When NaNO3 (R-3c) is measured, the density is 2.25 g/cm³ (298 K) and the cohesive energy is 3.7216 eV per atom (enthalpy of atomisation at 298 K). Within r2SCAN, NaNO3 (P2/c) is found to have a density of 2.24 g/cm³ and a cohesive energy of 3.87 eV/atom.
Tl4CdBr6 (Im-3m, cubic) was studied in r²SCAN+rVV10, where its largest Brillouin figure n⁷p²/ρv equals 623 10⁻⁹ m² s/kg, its change of the mean refractive index with pressure equals 65.65 10⁻³ per GPa, its largest stress-optic coefficient equals 22.28 per TPa and its largest acousto-optic figure of merit for longitudinal sound equals 115.63 10⁻¹⁵ s³/kg.